We ran HSEsol on the (100) face of Cs2TeCl4Br2 in I4/mmm, no. 139 (11.3 Å slab) and found that its computed band gap is 3.2 eV.

When a Be_Te center in tellurium (Te) in P3121, no. 152 (Be doping level: 3.7%) is calculated with MS0 (remark: doubtful: the k-mesh, or the interpolation on it, may be too coarse), the computed gap between filled and empty levels is 0.000 eV.

When a neutral Zn vacancy (site 6 of 6) in Zn6S3SeTe2 in Cm (24-atom cell, from the pure elements) is calculated with WC (remark: doubtful: it includes the strain energy of another functional's geometry), the defect formation energy is 2.5 eV.

When the (100) face of Zn2MgS2Te in Imm2, no. 44 (10.0 Å slab) is calculated with r2SCAN, the surface energy is 0.4 J/m².